First-principles data

When Cd3O2S [Cc] is calculated with r2SCAN meta-GGA (remark: signs depend on the cell's orientation), the piezoelectric strain coefficient (d11) is 10.6 pC/N, the piezoelectric strain coefficient (d12) is -11.4 pC/N, the piezoelectric strain coefficient (d13) is 0.6 pC/N, the piezoelectric strain coefficient (d15) is 12.9 pC/N, the piezoelectric strain coefficient (d24) is 11.8 pC/N and the piezoelectric strain coefficient (d26) is -20.8 pC/N.